Calculated properties

At the r2SCAN (relaxing) level, a Σ17(410) grain boundary in Mo shows a grain-boundary energy γGB of 2.15 J m⁻² and a grain boundary expansion of 0.233 angstrom.

At the PET-MAD (a learned potential, grain ang: 20, relaxed ang: 14) level, the Cu Σ11(113) grain boundary shows a grain-boundary energy γGB of 0.345 J m⁻² and a grain boundary expansion of 0.133 angstrom.

At the PET-MAD (a learned potential) level, a Σ5(310) grain boundary in Rh, second form shows a grain-boundary energy γGB of 1.49 J m⁻² and a grain boundary expansion of 0.264 angstrom.

According to PET-MAD (a learned potential), a Σ27(115) boundary in iridium has a grain-boundary energy γGB of 1.48 J m⁻² and a grain boundary expansion of 0.279 angstrom.

According to PET-MAD (a learned potential), a grain boundary on the (11-24) plane in Ru has a grain-boundary energy γGB of 1.69 J m⁻² and a grain boundary expansion of 0.334 angstrom.

At the PET-MAD (a learned potential) level, a Σ3 (111) twin boundary in cobalt shows a grain-boundary energy γGB of 0.126 J m⁻² and a grain boundary expansion of -0.0353 angstrom.